Simulation summary

r2SCAN+U run on Ba2V3O9 (P2_1) finished: K/μ = 1.78, vl = 4.58 km s⁻¹, shear wave velocity = 2.60 km s⁻¹, average sound velocity = 2.89 km s⁻¹, Debye temp. = 349 K, κ_min = 0.90 W/(m·K)
r2SCAN meta-GGA run on Pd5Cu2Ag (I4/mmm) (remark: metallic, and in good metals electrons carry most of the heat) finished: K/μ = 3.14, vl = 4.65 km s⁻¹, shear wave velocity = 2.20 km s⁻¹, average sound velocity = 2.47 km s⁻¹, Debye temp. = 303 K, κ_min = 0.85 W/(m·K)
r2SCAN meta-GGA run on Ba3LaSb2O9 (P-3m1) (remark: metallic, and in good metals electrons carry most of the heat) finished: K/μ = 1.95, vl = 5.60 km s⁻¹, shear wave velocity = 3.09 km s⁻¹, average sound velocity = 3.44 km s⁻¹, Debye temp. = 407 K, κ_min = 1.0 W/(m·K)
r2SCAN+rVV10 run on Zr3Te2S4 (P3m1) finished: K/μ = 1.53, vl = 3.58 km s⁻¹, shear wave velocity = 2.12 km s⁻¹, average sound velocity = 2.35 km s⁻¹, Debye temp. = 237 K, κ_min = 0.50 W/(m·K)
r2SCAN+U run on CaCu3Cr4O12 (Im-3) (remark: metallic, and in good metals electrons carry most of the heat) finished: K/μ = 1.92, vl = 8.30 km s⁻¹, shear wave velocity = 4.61 km s⁻¹, average sound velocity = 5.13 km s⁻¹, Debye temp. = 722 K, κ_min = 2.2 W/(m·K)
r2SCAN meta-GGA run on Hf2Zn2Ga (Cmmm) (remark: metallic, and in good metals electrons carry most of the heat) finished: K/μ = 1.74, vl = 4.48 km s⁻¹, shear wave velocity = 2.56 km s⁻¹, average sound velocity = 2.84 km s⁻¹, Debye temp. = 329 K, κ_min = 0.81 W/(m·K)
r2SCAN meta-GGA run on Rb2Ni3Se4 (Fddd) finished: K/μ = 2.22, vl = 2.83 km s⁻¹, shear wave velocity = 1.50 km s⁻¹, average sound velocity = 1.68 km s⁻¹, Debye temp. = 171 K, κ_min = 0.38 W/(m·K)
r2SCAN+U run on NiV3(PO4)6 (P1) finished: K/μ = 1.63, vl = 6.09 km s⁻¹, shear wave velocity = 3.54 km s⁻¹, average sound velocity = 3.93 km s⁻¹, Debye temp. = 506 K, κ_min = 1.4 W/(m·K)